DFT results

Mn7AuN2 (manganese gold nitride) (space group #123); DFT (r2SCAN); Mn 3d orbital occupancy per atom: 5.5; DOS-weighted average of E − EF over occupied Mn 3d states: -3.31 eV; Au 5d orbital occupancy per atom: 9.6; DOS-weighted average of E − EF over occupied Au 5d states: -5.29 eV; N 2p orbital occupancy per atom: 4.4; DOS-weighted average of E − EF over occupied N 2p states: -6.22 eV
Y2MnFeSi2 (yttrium manganese iron silicide) (space group #115); DFT (r2SCAN); Si 3p orbital occupancy per atom: 3.3; DOS-weighted average of E − EF over occupied Si 3p states: -2.81 eV
B4 Cs2 Ge1 S9 (space group #5); r²SCAN+rVV10; S 3p orbital occupancy per atom: 4.4; occupied S 3p band center relative to the valence band maximum: -2.72 eV
BaCeAg2Cl8 (barium cerium silver chloride) (space group #2); r²SCAN+rVV10; Ag 4d orbital occupancy per atom: 9.9; occupied Ag 4d band center relative to the valence band maximum: -1.74 eV; Ba 5p orbital occupancy per atom: 6.0; occupied Ba 5p band center relative to the valence band maximum: -11.42 eV; Ce 5d orbital occupancy per atom: 1.8; Ce 4f orbital occupancy per atom: 1.0
Ti3Cu4In (space group P4/mmm); DFT (r2SCAN); Ti 3d orbital occupancy per atom: 3.0; DOS-weighted average of E − EF over occupied Ti 3d states: -1.67 eV; Cu 3d orbital occupancy per atom: 9.7; DOS-weighted average of E − EF over occupied Cu 3d states: -3.45 eV; In 5s orbital occupancy per atom: 1.3; DOS-weighted average of E − EF over occupied In 5s states: -6.69 eV
C5H10Cl2O2 (space group Cc); r²SCAN+rVV10; C 2p orbital occupancy per atom: 2.8; occupied C 2p band center relative to the valence band maximum: -4.56 eV; H 1s orbital occupancy per atom: 0.7; occupied H 1s band center relative to the valence band maximum: -5.34 eV; O 2p orbital occupancy per atom: 4.8; occupied O 2p band center relative to the valence band maximum: -3.39 eV
Bi1 O1 S2 Y1 (space group #129); r²SCAN+rVV10; Y 4d orbital occupancy per atom: 1.2; occupied Y 4d band center relative to the valence band maximum: -3.15 eV; Bi 6s orbital occupancy per atom: 1.9; occupied Bi 6s band center relative to the valence band maximum: -10.36 eV; Bi 6p orbital occupancy per atom: 1.9; occupied Bi 6p band center relative to the valence band maximum: -3.67 eV
Y3Pd12Sn (space group P4/mmm); DFT (r2SCAN); Sn 5p orbital occupancy per atom: 2.3; DOS-weighted average of E − EF over occupied Sn 5p states: -4.32 eV
ZrAgZn14 intermetallic (space group #38); DFT (r2SCAN); Zr 4d orbital occupancy per atom: 4.2; DOS-weighted average of E − EF over occupied Zr 4d states: -1.76 eV; Ag 4d orbital occupancy per atom: 9.8; DOS-weighted average of E − EF over occupied Ag 4d states: -5.40 eV; Zn 3d orbital occupancy per atom: 10; DOS-weighted average of E − EF over occupied Zn 3d states: -7.74 eV
La2TiPt4Si3 (lanthanum titanium platinum silicide) (space group #115); DFT (r2SCAN); Pt 5d orbital occupancy per atom: 8.9; DOS-weighted average of E − EF over occupied Pt 5d states: -4.20 eV; Si 3p orbital occupancy per atom: 2.9; DOS-weighted average of E − EF over occupied Si 3p states: -3.84 eV
Ag1 B4 Mn3 O12 (space group #155); r²SCAN+U; Ag 4d orbital occupancy per atom: 9.8; DOS-weighted average of E − EF over occupied Ag 4d states: -1.54 eV; Mn 3d orbital occupancy per atom: 4.8; DOS-weighted average of E − EF over occupied Mn 3d states: -4.86 eV; B 2p orbital occupancy per atom: 1.0; DOS-weighted average of E − EF over occupied B 2p states: -6.09 eV
C3H5N2O4PZn (space group #14); r²SCAN+rVV10; Zn 3d orbital occupancy per atom: 9.9; occupied Zn 3d band center relative to the valence band maximum: -4.31 eV; C 2p orbital occupancy per atom: 2.7; occupied C 2p band center relative to the valence band maximum: -4.74 eV; P 3p orbital occupancy per atom: 1.1; occupied P 3p band center relative to the valence band maximum: -5.59 eV